Calculated properties

With harmonic transition-state theory on optB88-vdW//rev-vdW-DF2, we obtain for the reaction C2H5* + O* → CH3CH* + OH* on Mo(111) (remark: the same calculation in rev-vdW-DF2 missed its lab check on barriers) a log10 of the site-normalized forward rate constant in s⁻¹ at unit coverages, 200 °C of 1.7, a log10 of the site-normalized forward rate constant in s⁻¹ at unit coverages, 300 °C of 3.7, a log10 of the site-normalized forward rate constant in s⁻¹ at unit coverages, 400 °C of 5.1 and a log10 of the reverse rate coefficient in s⁻¹ per surface site at 300 °C, for unit coverages of the reacting species of 8.0.
Calculations on the CH₃CH* → CH₃* + CH* step on the Si-terminated IrSi(011) surface, indexed with b < a < c with harmonic transition-state theory on RPBE//rev-vdW-DF2 yield a decadic logarithm of the forward rate coefficient in s⁻¹ at 200 °C of -5.8, a decadic logarithm of the forward rate coefficient in s⁻¹ at 300 °C of -2.4, a decadic logarithm of the forward rate coefficient in s⁻¹ at 400 °C of 0.0 and a log10 of the reverse rate coefficient in s⁻¹ per surface site at 300 °C, for unit coverages of the reacting species of -0.6.
Calculations on CH₂N(ads) → CH₂(ads) + N(ads) on NiAl(110) with mixed Al/Ni termination with harmonic transition-state theory on rev-vdW-DF2 (remark: this method missed its lab check on barriers) yield a decadic logarithm of the forward rate coefficient in s⁻¹ at 200 °C of -5.4, a decadic logarithm of the forward rate coefficient in s⁻¹ at 300 °C of -2.1, a decadic logarithm of the forward rate coefficient in s⁻¹ at 400 °C of 0.2 and a log10 of the reverse rate coefficient in s⁻¹ per surface site at 300 °C, for unit coverages of the reacting species of 2.4.
Calculations on isomerization of the cyclic adsorbate cyclo[CH(O)CHCHCHCH]* to ring-opened CHCHCHCHCHO* on Cu(111) with harmonic transition-state theory on optB88-vdW//rev-vdW-DF2 (remark: the same calculation in rev-vdW-DF2 missed its lab check on barriers) yield a decadic logarithm of the forward rate coefficient in s⁻¹ at 200 °C of 5.3, a decadic logarithm of the forward rate coefficient in s⁻¹ at 300 °C of 6.7, a decadic logarithm of the forward rate coefficient in s⁻¹ at 400 °C of 7.7 and a decadic logarithm of the backward rate coefficient in s⁻¹ at 300 °C of 7.2.
With harmonic transition-state theory on RPBE//rev-vdW-DF2, we obtain for the dissociation of TiI₄* into TiI₃* and I* on the Si-terminated C54 TiSi₂(111) surface precovered with 10.3 Cl atoms/nm² (1.36 nm² cell) (remark: the surface itself rearranges; the layer rearranges into a lower form than its reference; it may split as it lands; the layer has a lower arrangement that the search missed; counts from the reactant's rearranged layer; the top may be too high, as its layer is in a higher form than the reactant's; may include a further rebuilding of the surface; may be too fast, as any rise to the separated fragments isn't counted; the reactant is unbound in this method, so this means little) a decadic logarithm of the forward rate coefficient in s⁻¹ at 200 °C of -7.1, a decadic logarithm of the forward rate coefficient in s⁻¹ at 300 °C of -3.7 and a decadic logarithm of the forward rate coefficient in s⁻¹ at 400 °C of -1.4.
With harmonic transition-state theory on RPBE//rev-vdW-DF2, we obtain for the elementary step NH₃(ads) + I(ads) → NH₂(ads) + HI(ads) on the Al-terminated (110) surface of Al₃Ti (remark: a lower minimum lies just before the saddle) a log10 of the site-normalized forward rate constant in s⁻¹ at unit coverages, 200 °C of -2.7, a log10 of the site-normalized forward rate constant in s⁻¹ at unit coverages, 300 °C of -0.2 and a log10 of the site-normalized forward rate constant in s⁻¹ at unit coverages, 400 °C of 1.6.
Calculations on CH₃CCHCCH₃(ads) → CH₃CCHCCH₂(ads) + H(ads) on RhAl(110) with mixed Al/Rh termination with harmonic transition-state theory on rev-vdW-DF2 (remark: this method missed its lab check on barriers) yield a decadic logarithm of the forward rate coefficient in s⁻¹ at 200 °C of 9.1, a decadic logarithm of the forward rate coefficient in s⁻¹ at 300 °C of 9.5, a decadic logarithm of the forward rate coefficient in s⁻¹ at 400 °C of 9.7 and a log10 of the reverse rate coefficient in s⁻¹ per surface site at 300 °C, for unit coverages of the reacting species of 7.7.
With harmonic transition-state theory on rev-vdW-DF2, we obtain for decomposition of adsorbed CCHCCHC to adsorbed CCHC and adsorbed CHC on the Ni(111) surface (remark: this method missed its lab check on barriers) a decadic logarithm of the forward rate coefficient in s⁻¹ at 200 °C of -1.6, a decadic logarithm of the forward rate coefficient in s⁻¹ at 300 °C of 1.1, a decadic logarithm of the forward rate coefficient in s⁻¹ at 400 °C of 3.0 and a log10 of the reverse rate coefficient in s⁻¹ per surface site at 300 °C, for unit coverages of the reacting species of 4.4.
Calculations on the reaction Ru(chd)* → Ru* + chd* on Ru(10-11) (chd: 1,3-cyclohexadiene) with harmonic transition-state theory on rev-vdW-DF2 (remark: this method missed its lab check on barriers; DFT didn't follow the whole path) yield a decadic logarithm of the forward rate coefficient in s⁻¹ at 200 °C of 0.6, a decadic logarithm of the forward rate coefficient in s⁻¹ at 300 °C of 2.7, a decadic logarithm of the forward rate coefficient in s⁻¹ at 400 °C of 4.2 and a log10 of the reverse rate coefficient in s⁻¹ per surface site at 300 °C, for unit coverages of the reacting species of 1.2.
Calculations on the W(110) surface reaction WO(N(CH₃)₂) → WO + N(CH₃)₂ (all species adsorbed) with harmonic transition-state theory on rev-vdW-DF2 (remark: this method missed its lab check on barriers) yield a decadic logarithm of the forward rate coefficient in s⁻¹ at 200 °C of 0.8, a decadic logarithm of the forward rate coefficient in s⁻¹ at 300 °C of 3.0, a decadic logarithm of the forward rate coefficient in s⁻¹ at 400 °C of 4.5 and a log10 of the reverse rate coefficient in s⁻¹ per surface site at 300 °C, for unit coverages of the reacting species of 9.6.
Calculations on MoH₂* → MoH* + H* on the Mo/N-terminated β-Mo₂N(001) surface with harmonic transition-state theory on optB88-vdW//rev-vdW-DF2 (remark: the same calculation in rev-vdW-DF2 missed its lab check on barriers) yield a decadic logarithm of the forward rate coefficient in s⁻¹ at 200 °C of 6.2, a decadic logarithm of the forward rate coefficient in s⁻¹ at 300 °C of 7.5, a decadic logarithm of the forward rate coefficient in s⁻¹ at 400 °C of 8.5 and a log10 of the reverse rate coefficient in s⁻¹ per surface site at 300 °C, for unit coverages of the reacting species of 11.6.
With harmonic transition-state theory on RPBE//rev-vdW-DF2, we obtain for the reaction CH2NC(CH3)NC* + O* → CHNC(CH3)NC* + OH* on Rh(111) a log10 of the site-normalized forward rate constant in s⁻¹ at unit coverages, 200 °C of 2.7, a log10 of the site-normalized forward rate constant in s⁻¹ at unit coverages, 300 °C of 4.5, a log10 of the site-normalized forward rate constant in s⁻¹ at unit coverages, 400 °C of 5.7 and a log10 of the reverse rate coefficient in s⁻¹ per surface site at 300 °C, for unit coverages of the reacting species of 4.6.